Computed values

[DD-r2SCAN] zinc-blende ZnS (space group F-43m), Ti on Zn's site, net spin 1 μB at charge +1 and 2 μB at charge 0 (remark: such values missed their lab check): PL FWHM (0 K, electron capture, initial charge +1) = 0.27 eV, emission FWHM at 0 K for hole capture in charge state 0 = 0.27 eV
[optB88-vdW//rev-vdW-DF2] SiH3SiH2SiH2 adsorbed on Ru/Si-terminated CsCl-type RuSi(110) precovered with 3.1 PF3 per nm², 0.97 nm² cell (remark: the same calculation in rev-vdW-DF2 missed its lab check on clean surfaces; an adsorbate has partly split): E_f (vs. SiH4(g), H2(g)) = -1.77 eV, adsorption energy difference from the bare surface (positive if weaker) = 1.16 eV
[r2SCAN] amorphous multicomponent oxide with In, Ga and Zn cations in a mole ratio of 3:2:1, O atom (bonded to 3 In and 1 Zn; 3.43 Å from the defect) at interstitial H (charge -1; as a hydroxyl; nearest metals Ga at 2.3 Å, In at 2.5 Å, Ga at 2.5 Å, In at 2.6 Å and In at 2.9 Å) (remark: not checked against measurements; a learned potential made the glass; metals trap two of the electrons, and in HSE06 such forms are almost never as stable as charge +1; includes a lasting rearrangement of the glass; without the cell's charged background, about 0.2 eV higher per unit of positive charge; with the core hole its sign may differ): initial-state contribution to the O 1s binding energy shift from the average over O atoms in the defect-free film = -0.67 eV, initial-state O 1s core-level binding energy shift relative to the same atom in the defect-free structure = 0.07 eV
[r2SCAN+rVV10] α-cristobalite SiO2(101) with a single-silanol surface concentration of 4.9 × 10¹⁴ cm⁻², reaction O-H* + TiCp(OMe)3 → O-Ti(C5H5)(OMe)2* + MeOH (first ligand exchange), 1.63 nm² cell: Hirshfeld atomic charge q of the Ti reaction center at the transition state = 0.92 e, vacuum-aligned highest occupied eigenvalue of the slab in the final state without any gas-phase product = -6.35 eV, E_LUMO of the reacted slab vs. vacuum (any gas-phase product removed) = -2.30 eV, change in outward dipole moment per cell from the pre-reaction to the post-reaction surface (any gaseous product removed) = 0.75 e Å
[LAK on r2SCAN geometries] Ga-Zn-O in the amorphous phase (Ga:Zn at. ratio 1:2), O atom (bonded to 3 Ga; 3.54 Å from the defect) at interstitial H (charge +1; as a hydroxyl; nearest metals Zn at 2.5 Å, Ga at 2.5 Å, Zn at 2.6 Å, Zn at 2.9 Å and Zn at 3.1 Å) (remark: such values missed their lab check; a learned potential made the glass): C_Q (e²qQ/h) of ¹⁷O = 5.20 MHz
[ωB97M-V/SMD//B3LYP-D4] the second intermediate in the aqueous cleavage of the Ge-Si bond of GeH2(OH)-SiH3 (a cluster model of SiGe) by OH⁻ with N(CH3)4⁺, 3 further explicit waters, etchant at 1 mol/L, its parts already together, associative path; at this point: with the bond broken and a new group on the center: intrinsic atomic orbital partial charge on the central germanium atom = 1.15 e, IAO charge on the leaving Si = -0.29 e
[r2SCAN+rVV10] otherwise H-terminated Si(001)-(2×1), reaction Ga(CH3)2* + H* → GaCH3* + CH4(g) (elimination from an adsorbed fragment; the group's CH3 leaves with the other site's H) at the two atoms of one dimer (Ge-Ga(CH3)2 and Ge-H), 2.36 nm² cell: saddle-point distance R(C···H) of the bond formed in the reaction = 1.48 Å, saddle-point distance R(Ga···C) of the bond broken in the reaction = 2.17 Å, saddle-point distance R(Ge···H) of the bond broken in the reaction = 1.93 Å, transition-state ν_imag (lower bound) = 1216 cm-1
[PBEsol] tetragonal (P42/nmc) ZrO2 with Tm on 6.25% of the cation sites and compensating vacancies on 1.56% of the O sites, stress-free, one quasi-random Zr30Tm2O63 cell (remark: not checked against measurements): shortest cell edge in the pseudocubic setting = 5.081 Å, middle pseudocubic lattice parameter = 5.087 Å, longest pseudocubic lattice parameter = 5.157 Å